Computed values

Crystal & Space group & Case & Method & Result & measured \\
\hline
Mg$_3$Zn$_2$O$_5$ & No. 166 & +3% strain applied along the [0001] axis & GGA-PBE & average volume per atom 10.0 Å³/atom & - \\
wurtzite-derived beta-copper gallium oxide & - & - & LDA & E$_{form}$ -1.37 eV per atom & - \\
Co$_3$NiSi$_8$ & No. 65 & - & PET-MAD-S 1.6 (machine-learned potential) & average volume per atom 12.5 Å³/atom & - \\
Rh$_3$Si$_2$ & No. 164 & -2% equibiaxial strain in (0001) & LAK & average volume per atom 14.2 Å³/atom & - \\
Al$_2$PAs & No. 156 & - & GW (G₀W₀@LDA) & calculated smallest direct gap 2.340 eV & - \\
MgGe$_2$TeO$_6$ & No. 225 & - & MACE-MPA-0 (machine-learned potential) & min. optical phonon freq. at Γ (imag. as negative) -262.5 cm^-1 & - \\
InGaO$_3$ & No. 155 & -1.5% equibiaxial strain in (0001) & PBE+D3(BJ) & calculated energy band gap 1.47 eV & unstrained InGaO3 (β-Ga2O3 type, C2/m): band gap 3.3 eV (approximate) \\
CdZn$_2$S$_3$ & No. 146 & -1% equibiaxial strain in (0001) & GGA-PBE & lattice strain Δd/d$_0$ of the (0001) planes 0.684 % & - \\
V$_4$CN$_3$ & No. 221 & - & TPSS & E$_{form}$ -0.92 eV per atom & - \\
La$_2$YAlO$_6$ & No. 156 & using the La$_2$YScO$_6$ cell parameters & GGA-PBEsol & mean nearest-neighbour (NN) spacing 2.196 Å; ⟨d$_{NN}$⟩ (Al site, 4-fold coordination) 2.067 Å & - \\
BaBiO$_2$Br & No. 107 & - & PBE+D3(BJ) & average volume per atom 23.1 Å³/atom & - \\
FeCoB$_2$ & No. 11 & -1.2% equibiaxial strain in (010) & GGA-PBEsol & average volume per atom 7.6 Å³/atom & - \\
Li3CuF6 & R-3 & - & SevenNet-0 (machine-learned potential) & average volume per atom 10.6 Å³/atom & - \\
Sr$_2$IrO$_2$S$_2$ & No. 139 & - & GGA-PBEsol & net magnetization 0.13 μ_B/atom & - \\
YAl$_3$O$_6$ & No. 12 & -2.4% equibiaxial strain in (001) & GGA-PBE & m$_e$* 0.40 m0 & - \\
tetragonal barium peroxide & - & - & GGA-PBEsol & hole effective mass (harmonic mean over directions) 2.833 m0 & - \\